Simulation summary

| compound | symmetry | system | method | heat of solution of Ru on Hf's site [eV] | heat of solution of Ru on Hf's site at saturation [eV] | change of volume by one atom of Ru on Hf's site [Å³] |
|---|---|---|---|---|---|---|
| ScHf5N4 | C2/m | dilute Ru solute | DFT-r2SCAN | 1.80 | 3.40 | -6.3 |